First-principles data

Ti2AlC MAX phase (P63/mmc), (10-11) surface
functional: r²SCAN
surface formation energy: 2.3 J/m²

La3HfPd12 (Im-3m)
functional: r²SCAN
computed VBM–CBM gap: 0.0 eV

Hf3Te2 (I4/mmm), (001) surface plane
functional: r²SCAN+rVV10
electron work function: 4.1 eV

K4ThO4 (P-1), (11-1) surface
functional: r²SCAN
remark: perhaps lowered by a distortion
surface formation energy: 0.4 J/m²